First-principles data

crystal, symmetry, theory, remark, formation energy [eV/atom]
Ca2RuCuO6, R3, PBEsol, -, -1.78
Al4Te4BrClI2, P1, vdW-DF2, -, -0.92
TiRhCuSn, F-43m, PET-MAD-S 1.6 (machine-learned potential), -, -0.48
Nb3VCr2Co2, Cmcm, HSE06, doubtful: it includes the strain energy of another functional's geometry, 0.34
Pb2Sb2Te3S2, Cm, LDA, doubtful: it includes the strain energy of another functional's geometry, -0.19
ZrTa3O6, R-3, LDA, doubtful: it includes the strain energy of another functional's geometry, -3.11
HfVSe2Te2, Cm, MS-PBEl, doubtful: it includes the strain energy of another functional's geometry, -0.78
NbPd2, Immm, PET-OMat-S (machine-learned potential), -, -0.42